First-principles data

oxygen vacancy near the a-ZrO₂/a-SiO₂ interface, 2.0 Å from interface 2 in a-ZrO₂, coordinated by 3 Zr
functional: TASK
remark: one site in one model; a metastable level in HSE06; the glass itself may hold the carrier; not converged with the cell's size; a lower structure may be missing; the same calculation in HSE06 missed its lab check
transition level above valence band of amorphous ZrO2 (+2/+1): 4.56 eV

gaseous CHF2O, name: difluoromethoxy radical
functional: G0W0@ωB97X-D3(BJ)//ωB97X-D3(BJ)
remark: not checked against measurements
binding energy of occupied level 13 (counted from the highest, with levels of like energy grouped): 23.4 eV
binding energy of occupied level 14 (counted from the highest, with levels of like energy grouped): 32.8 eV
binding energy of occupied level 15 (counted from the highest, with levels of like energy grouped): 34.4 eV
binding energy of occupied level 16 (counted from the highest, with levels of like energy grouped): 38.1 eV
binding energy of occupied level 17 (counted from the highest, with levels of like energy grouped): 40.3 eV

Zn2SnO4 (space group P4122), Sc on Sn's site
functional: DD-RSH-CAM
remark: less sure for a partly filled d or f shell; the host's gap may be too wide; this method missed its lab check
transition level above valence band (+1/-1): 2.00 eV
transition level below conduction band (+1/-1): 2.77 eV

HfZrO4 (space group Pc), Mn on Hf's site, polar orthorhombic phase, Hf and Zr in alternate (001) planes, charge -2, spin 5/2, about C1 symmetry, nucleus: Mn with 6 O at 2.09 to 2.34 Å, part of the defect and with the most spin
functional: r²SCAN on HSE06 geometries
net spin on the atom (in its Voronoi cell): 4.618 electrons

O-site vacancy at the (010)-plane 180° domain wall in Pca2₁ orthorhombic HfO₂, tetragonal mode preserved across the wall, polar layers in registry, charge state +1, defect at (0.25, 0.25, 0.25) in the nonpolar parent cell, 4-fold coordinated O site, one defect per 53 Å² of wall
functional: r²SCAN+rVV10
remark: not checked against measurements; uncorrected for its images' field, which can attract the wall
binding energy to the wall (positive if they attract): 0.477 eV
size of its energy difference between the two domains: 0.000 eV

a-InGaO (In:Ga = 2:1), metal atom (of those within 4 Å) whose 1s level changes most at interstitial H (charge +1)
functional: HSE06 on r²SCAN geometries
remark: such values missed their lab check; a learned potential made the glass; some sites include a lasting rearrangement of the glass
size of the quadrupole coupling C_Q of ⁷¹Ga (mean over the 3 sites where it's bonded to 6 O): 24.9 MHz

ZnTe (space group F-43m) doped with I to 1.1×10²¹ cm⁻³ (6.25% substitution of Te), periodically arranged neutral impurities, cell dimensions from r2SCAN+rVV10 for the undoped crystal, no spin-orbit interaction
functional: r2SCAN
remark: not checked against measurements
number of free electrons per dopant: 1

Ni at the coincidence interface of Cu(001) with TiN(001), one solute atom per 0.83 nm², matched at 13:9 surface cells, rotated by 33.7°, TiN strained by 1.5% and 1.5%
functional: r2SCAN
remark: not checked against measurements; an idealized interface, with no sites tried inside the TiN
free-surface segregation energy from a substitutional site in bulk Cu (negative if bound) (solute on the TiN fracture surface): 1.41 eV